According to r2SCAN+rVV10, Hg₃SSe₂ [Cc] has a net magnetization of 0.00 μB per atom.